{"compound": "Lu₂GaScO₆", "space_group": "P-6m2", "method": "r2SCANh", "computed minimum direct energy gap [eV]": 4.430}
{"compound": "MgCd₅S₃Se₃", "space_group": "P3m1", "system": "-1.5% (0001) biaxial strain", "method": "HSE06@PBE", "computed minimum direct energy gap [eV]": 1.602}